Simulation summary

## F-43m 3C-SiC with 1.56% Ge occupancy of the C site (7.6×10²⁰ cm⁻³), periodically repeated neutral dopants, lattice constants fixed at the undoped r2SCAN values, no SOC
LAK on r2SCAN geometries results
remark: not checked against measurements
EC(doped) − EC(undoped) with the host cores aligned: -0.024 eV
CBM spectral weight: 99 %
Ge character at the bottom of the conduction band: 1.3 %

## Ce-doped β-Ga2O3 (C2/m, 8.33% of Ga sites substituted, 3.2×10²¹ cm⁻³), neutral dopant in a periodic supercell, site coordinated by 6 O, undoped r2SCAN lattice parameters, without SOC
TASK on r2SCAN geometries results
remark: not checked against measurements; dopant states pin the Fermi level, so the carrier count is an estimate
EC(doped) − EC(undoped) with the host cores aligned: 0.257 eV
CBM spectral weight: 79 %
Ce character at the bottom of the conduction band: 2.5 %
Ec(minority spin) − Ec(majority spin): 0.026 eV

## rhombohedral InGaZnO4 (R3m) with Y substituting for 25% of the Zn (3.1×10²¹ dopants per cm³), periodically doped crystal, Ga and Zn segregated by layer, neutral dopants, cell held at the pristine r2SCAN size and shape, no spin-orbit interaction
r2SCAN results
remark: not checked against measurements
EC(doped) − EC(undoped) with the host cores aligned: 0.001 eV
CBM spectral weight: 92 %
Y character at the bottom of the conduction band: 2.9 %

## rhombohedral InGaZnO4 (R3m) with Ge substituting for 25% of the Zn (3.1×10²¹ dopants per cm³), periodically doped crystal, Ga and Zn segregated by layer, neutral dopants, cell held at the pristine r2SCAN size and shape, no spin-orbit interaction
HSE06 on r2SCAN geometries results
remark: not checked against measurements
EC(doped) − EC(undoped) with the host cores aligned: -0.829 eV
CBM spectral weight: 92 %
Ge character at the bottom of the conduction band: 5.7 %

## cubic SiC (3C, F-43m) with 3.7% of the carbon atoms replaced by tin (1.8×10²¹ cm⁻³), periodically repeated neutral dopants, lattice constants fixed at the undoped r2SCAN values, no SOC
TASK on r2SCAN geometries results
remark: not checked against measurements
EC(doped) − EC(undoped) with the host cores aligned: -0.068 eV
CBM spectral weight: 93 %
Sn character at the bottom of the conduction band: 4.7 %